Computed values

When TaNbN2 in #164 (P-3m1-ordered, unlike-pair fraction 25%) is calculated with DFT (PBEsol), the lattice parameter a is 2.951 angstrom, the cell length c is 11.06 angstrom, the crystallographic density D_x is 12.02 g/cm³ and the mean nearest-neighbour distance is 2.189 angstrom. We ran revPBE on Zn4SSe2Te in P3m1 (+2.4% biaxial strain in the (0001) plane, other dimensions held) and found that its directionally averaged hole effective mass (harmonic mean) is 0.281 m_e.